First-principles data

When an ordered monolayer of the carboxylic acid C13H10O2 (R-COOH → RCOO* + H*, R = biphenyl-4-yl, H* on a surface anion) on adsorbate-free anatase TiO$_2$(101) (2.58 molecules per nm², 1 per cell) is calculated with rev-vdW-DF2 (remark: not checked against measurements), the grafting energy per molecule from the vapour onto the ungrafted surface (favourable when negative) is -1.78 eV and the ΔE$_{rxn}$ per unit area (vs uncoated surface + gas, negative if exothermic) is -4.6 eV/nm².
We ran r²SCAN on interstitial F at the metastable form of the coincidence interface of Al3Sc(111) with N-terminated wurtzite AlN(000-1) (one solute atom per 1.16 nm², matched at 4:13 surface cells, rotated by 13.9°, AlN strained by 3.2% and 3.2%) (remark: not checked against measurements; an idealized interface, with no sites tried inside the AlN; the clean interface may be only metastable) and found that its E$_{seg}$,min (bulk interstitial reference in Al$_3$Sc, negative = bound) is -2.63 eV.
We ran LAK on r²SCAN geometries on an O atom (bonded to 1 In and 2 Ga; 3.23 Å from the defect) at interstitial H (charge +1; as a hydroxyl; nearest metals Ga at 2.5 Å, Zn at 2.7 Å, Zn at 2.7 Å, In at 2.8 Å and Zn at 2.8 Å) in amorphous InGaZnO4 (cooled at 3 K/ps) (remark: such values missed their lab check; a learned potential made the glass) and found that its ¹⁷O QCC (C_Q) is 3.80 MHz.
We ran rev-vdW-DF2 on the band of the rock of CH3 bonded to C (mixed with the C-C stretch of CH2 bonded to C and Si; skeletal bend at Si bonded to C and three O; the lower in wavenumber of 2 such; one mode per cell) at the reacting site after the step O-H* + Si(nPr)(OMe)3 → O-Si(nPr)(OMe)2* + MeOH on amorphous SiO$_2$ surface with 4.1 OH groups per nm² (1.5 nm² cell) (remark: such values missed their lab check in r2SCAN+rVV10; one small patch, and a learned potential made the glass; the product may have lower forms) and found that its harmonic wavenumber is 886 1/cm.
When H_i in a-In-Ga-O (In:Ga = 1:2) (180-atom sample no. 7, Fermi level at the conduction band minimum, against ½H2) is calculated with r²SCAN (remark: a learned potential made the glass; not checked against measurements), the lowest defect formation energy over all sites, charge state +1 is -1.00 eV, the formation energy of the charge -1 defect at its most stable site, with only hydrides counted in the -1 state is 0.66 eV and the formation energy of the charge -1 defect at its most stable site as an OH group with two electrons trapped alongside is 0.39 eV.
We ran RPBE//rev-vdW-DF2 on the reaction SiCl2F* → SiCl2* + F* on Si-terminated CoSi2(111) and found that its energy barrier for the surface reaction from the adsorbed initial state is 0.58 eV.
We ran r²SCAN with HSE06 band edges on Zn at an interstitial site (Zn$_{\mathrm{i}}$) in trigonal YOF (remark: a further charge may be stable; a lower state may be missing) and found that its most positive thermodynamically stable charge state is 2 e and its lowest stable charge state is 0.00 e.
We ran optB88-vdW//rev-vdW-DF2 on the reaction Ni(CH2CCH2)(Cp)* → Ni(Cp)* + CH2CCH2* on Si-terminated NiSi2(111) (remark: this method puts whole depositions too far uphill) and found that its reaction energy with each species adsorbed separately is -0.51 eV.
We ran r²SCAN + T-matrix and Boltzmann transport on a substitutional Ge impurity at the Ga site (Ge$_{\mathrm{Ga}}$) in GaN (charge +1, no free-carrier scattering, averaged over directions) (remark: this method missed its lab check on dopants that give free carriers; the defect's scattering is probably a little low) and found that its lattice thermal conductivity κ$_L$ (300 K, 1e17 defects/cm³) is 240 W m-1 K-1, its lattice thermal conductivity κ$_L$ (300 K, 1e18 defects/cm³) is 240 W m-1 K-1, its κ$_L$ at 300 K with 1 × 10¹⁹ defects/cm³ is 237 W m-1 K-1, its κ$_L$ at 300 K with 1 × 10²⁰ defects/cm³ is 212 W m-1 K-1 and its lattice thermal conductivity at 300 K for a defect concentration of 1 × 10²¹ cm⁻³ is 142 W m-1 K-1.
We ran rev-vdW-DF2//r²SCAN+rVV10 on NH adsorbed on the fluorinated m-HfO$_2$($\bar{1}$11) surface with a surface F density of 18.3 nm⁻² (coverage 0.76 per nm², intact) (remark: not checked against measurements; the surface is metastable, as it has a lower form; a bond of the surface opens) and found that its adsorption energy E$_{ads}$ (negative = exothermic) is -1.89 eV.
When the reaction Si-O + HBr → Si-Br + H-O of one molecule with one Si-O bond in OSG (SiCOH) with two methyl groups per three Si atoms (modeled as Si$_{27}$C$_{18}$O$_{45}$H$_{54}$) (at one 1.61 Å bond picked as typical, with the attacked Si bonded to 4 O, and the leaving O to 2 Si at an angle of 145° to the bond) is calculated with PBE0-D3(BJ) on r²SCAN+rVV10 geometries (remark: the same calculation in r2SCAN+rVV10 missed its lab check on reaction energies; the glass is a bond-switching model), the ΔE$_r$ with respect to the isolated gas molecule and the empty glass host (exothermic if < 0) is 0.55 eV.
We ran r²SCAN + spin-orbit coupling + a Boltzmann size-effect model on Mo (Im-3m) (averaged over orientations, single crystal with fully diffuse surfaces) and found that its ρ$_{film}$ (5 nm, 295 K) is 11.5 μΩ-cm, its ρ$_{film}$ (10 nm, 295 K) is 8.54 μΩ-cm, its ρ$_{film}$ (20 nm, 295 K) is 6.94 μΩ-cm and its ρ$_{film}$ (50 nm, 295 K) is 5.95 μΩ-cm.
We ran r²SCAN+rVV10 on the reaction AsH3(g) → AsH2* + H* (dissociative adsorption; AsH2 goes to the Si atom and H to the Ge atom) at the two atoms of one dimer (bare Ge and bare Si) on clean Ge(001)-2×1 (2.56 nm² cell) and found that its zero-point energy correction to the activation energy from the adsorbed state is -0.09 eV, its ZPE(TS) − ZPE(separated reactants) is -0.02 eV, its ZPE correction to the adsorption energy of the unreacted adsorbed state is 0.07 eV and its ΔZPE of reaction (separated reactants → product) is 0.05 eV.
We ran harmonic transition-state theory on RPBE//rev-vdW-DF2 on the reaction N2H4* → NH2NH* + H* on Rh(111) precovered with 2.0 CH2CHCH2 per nm² (1.01 nm² cell) and found that its log10 of the forward rate constant in s⁻¹ at 200 °C is 3.8, its log10 of the forward rate constant in s⁻¹ at 300 °C is 5.2, its log10 of the forward rate constant in s⁻¹ at 400 °C is 6.2 and its log10(k$_{rev}$/s⁻¹) at 300 °C, per site at unit coverages is 4.3.
We ran RPBE at r²SCAN's lattice on the H–N complex (H$_{\mathrm{i}}$–N$_{\mathrm{O}}$) in Si$_2$N$_2$O (Cmc2$_1$, #36) (charge 0, Cs symmetry, local vibrational mode: the 2nd highest of 2, a bend or wag of H across its bond to N) (remark: may lie within the host's longitudinal optical band) and found that its harmonic wavenumber is 1205 1/cm.
We ran r²SCAN on Ru segregated at the Σ5 (210)[001] symmetric tilt grain boundary in fcc Cu (one solute atom per 0.86 nm²) (remark: only its sign was checked against measurements) and found that its Rice-Wang ΔW$_{sep}$ per solute, most favorable free-surface site on either side of the fracture (< 0 embrittling) is -0.04 eV and its segregation-induced change in ideal work of fracture per unit area, solute at its most stable site on either fracture surface is -0.01 J/m2.
We ran GGA-PBEsol on perovskite BaSnO3 ((110) film at -2% biaxial strain, space group Imma, pseudocubic axes a ≤ b, single domain at 0 K and fixed strain) (remark: not checked against measurements; functionals give different space groups) and found that its average total (electronic + ionic) dielectric constant is 18.7, its static out-of-plane permittivity is 19.3, its static κ along the a axis is 19.3, its total (electronic + ionic) dielectric constant along b is 19.3 and its c-axis static dielectric constant is 17.4.
We ran r²SCAN on a C dangling bond (backed by three Si) with added H near the interface of SiO2 on the polar faces of 4H-SiC (model 3) (0.9 Å into the 4H-SiC from interface 2, the C face, (000-1), of 4H-SiC against SiO2) (remark: one site in one model; a lower structure may be missing; the same calculation in HSE06 missed its lab check) and found that its passivation reaction energy referenced to H$_2$ molecules, with the Fermi level at midgap of 4H-SiC (negative = exothermic) is -1.99 eV.
When the etch step (*Ge)2(*SiH)SiF + HF(g) + H2O(g) → (*Ge)(*SiH)SiF2 + *GeH + H2O(g) (HF breaking the Si-Ge back bond, with H2O as the proton's relay; Ge in place of two of the site's Si neighbours) on Si(100)-(2×1), with one H on each dimer atom (1.18 nm² cell) is calculated with ωB97M-V//r²SCAN+rVV10 (remark: r2SCAN+rVV10 missed its lab check on barriers; a higher saddle may lie on the way; the saddle covers only a later part of the step), the intrinsic barrier from the adsorbed state is 1.25 eV and the energy of the TS referenced to the separated reactants is 0.40 eV.
We ran HSE06 ΔSCF on r²SCAN+rVV10 geometries on a surface O atom (bonded to H and 2 Al, and to Zn of the adsorbate; donating 2 H bonds to O; level with the adsorbate-free surface's top heavy atom; one of 2 alike) beside the adsorbed product of the step O-H* + ZnEt2 → O-ZnEt* + C2H6 on hydroxylated α-Al2O3(0001), with 15.3 bridging OH per nm² (coverage 0.73 per nm²) (remark: its lab check passed, but had no case like this; the product may have lower forms) and found that its O 1s binding energy (referenced to the vacuum level of the adsorbate-free surface, calibrated to one measured line) is 535.37 eV and its O 1s chemical shift referenced to the substrate's own O 1s line is 1.21 eV.
When wurtzite Al0.75Sc0.25N with Hf on 6.25% of the cation sites and compensating vacancies on 2.08% of the cation sites ((0001) film at -1% biaxial strain, one quasi-random Al32Sc12Hf3N48 cell) is calculated with r²SCAN+rVV10 (remark: this method missed its lab check), the k_t² is 17.7 %.
We ran r²SCAN-D4/SMD//B3LYP-D4 with 12 explicit outer waters on the aqueous equilibrium [GeF3(OH)(H2O)2] + HF ⇌ [GeF4(H2O)2] + H2O (remark: not checked against measurements, and ωB97M-V/SMD's mean absolute error on binding constants is 1.8 log units) and found that its log K value for the reaction at 25 °C is 5.0.
When the gas-phase dissociative electron attachment e⁻ + GeH2F2 → GeHF2 + H⁻ is calculated with B2GP-PLYP-D3(BJ)//ωB97X-D3(BJ) (remark: not checked against measurements), the thermochemical threshold at 0 K is 2.98 eV.
We ran LC-ωPBE-D3(BJ)/SMD//B3LYP-D4 on H$_2$F$_3$⁻ attack on cluster-modeled low-k organosilicate (Si(OSiH$_3$)$_2$(CH$_3$)-OSiH$_3$) in water with Si-O bond rupture (3 further explicit waters, etchant at 1 mol/L, associative path) (remark: this method missed its lab check) and found that its reactant-complex free energy at 25 °C, referenced to the free reactants is 36.6 kJ mol⁻¹, its Gibbs energy of activation Δ‡G for TS1 measured from the isolated reactants (formation of the Si-F bond, 25 °C) is 78.1 kJ mol⁻¹, its Gibbs free energy change for forming the intermediate adduct from the separated reactants at 25 °C is 69.2 kJ mol⁻¹ and its Gibbs free energy change from the separated reactants to the product complex at 25 °C is 33.6 kJ mol⁻¹.
We ran ωB97M-V/SMD//B3LYP-D4 on the first transition state in the aqueous cleavage of the Si-O bond of Si(OH)3-OSiF3 (a cluster model of SiO2) by HF2⁻ (3 further explicit waters, etchant at 1 mol/L, associative path; at this point: Si-F forms) and found that its bond order (Wiberg) of the Si–O linkage to the departing fragment is 0.58, its IAO partial charge of the central Si is 1.92 e, its IAO charge on the leaving O is -1.03 e and its Si-F Wiberg bond order (forming bond) is 0.17.
We ran r²SCAN+rVV10 on the removal of one surface atom as PtCl2(g) on Cl-covered Pt(110) at a coverage of 18.4 Cl atoms/nm², starting from the clean surface (0.87 nm² cell) (remark: not checked against measurements; a rebuilt layer, which a real surface needn't reach; an upper bound) and found that its energy cost of removal at the easiest site found, with any ligands abstracted from the surface is 3.61 eV.
When CH$_3$CHCH$_2$* on Si-terminated TiSi$_2$(021) (C49 phase, cell with a < c < b) is calculated with detailed balance with unit sticking on optB88-vdW//rev-vdW-DF2 (remark: the same calculation in rev-vdW-DF2 missed its lab check on binding energies), the log10(k$_d$/s⁻¹) for desorption at 200 °C is 6.7, the log10(k$_d$/s⁻¹) for desorption at 300 °C is 8.6 and the log10(k$_d$/s⁻¹) for desorption at 400 °C is 9.9.
We ran rev-vdW-DF2 on Hf(MeCp)2Me(OMe) adsorbed on bare W(110) (coverage 0.67 per nm², intact) (remark: the same calculation in r2SCAN+rVV10 missed its lab check; partly dissociated, with a bond stretched by over 18%; at best metastable, as a reacted form is lower in r2SCAN+rVV10) and found that its adsorption energy E$_{ads}$ (negative = exothermic) is -2.04 eV.
We ran RPBE//rev-vdW-DF2 on the reaction TiNCl2* → TiNCl* + Cl* on N/Ti-terminated TiN(100) and found that its energy barrier for the surface reaction from the adsorbed initial state is 1.44 eV.
When tetragonal Hf$_{0.5}$Zr$_{0.5}$O$_2$:Ce (P42/nmc, Ce at 6.25% of cations) (stress-free, one quasi-random Hf15Zr15Ce2O64 cell) is calculated with GGA-PBEsol (remark: the same calculation in r2SCAN+rVV10 missed its lab check), the ΔE relative to the polar Pca2_1 phase is 37.5 meV per formula unit.
We ran B3LYP-D4/C-PCM with no outer waters on [Zr(C$_2$H$_3$O$_2$)(OH)(H$_2$O)$_6$]²⁺ dissolved in water (dodecahedral, singlet, ligand bound by 1 carboxyl O; ligand, in any protonation state: acetate) and found that its largest harmonic wavenumber is 3821 1/cm.
We ran r²SCAN+rVV10 on sphalerite-structure AlN:(Zn,V) with 33.3 at.% Zn and 16.7 at.% V relative to all cations (stress-free, one quasi-random Al24Zn16V8N48 cell) and found that its effective number of nearest neighbors of Al is 3.9, its average length of bonds to Al is 1.883 angstrom, its effective number of nearest neighbors of V is 3.8, its average length of bonds to V is 1.812 angstrom, its effective number of nearest neighbors of Zn is 3.8 and its average length of bonds to Zn is 2.008 angstrom.